Calculated properties

[HSE06 hybrid DFT] TiHfCrO6 in P42nm, #102: optical dielectric constant = 6.21, refractive index n = 2.49, birefringence = 0.017, optical reflectivity at photon energies below Eg = 0.183, αe = 14.7 Å³ per formula unit